First-principles data

Within DFT-LDA, a neutral missing Se atom (next to 1 Ga and 3 In) in trigonal Ga2InScSe6 (No. 164) (40-atom cell) is found to have a N(E) within ~0.4 eV of EF of 0.300 states/eV per atom.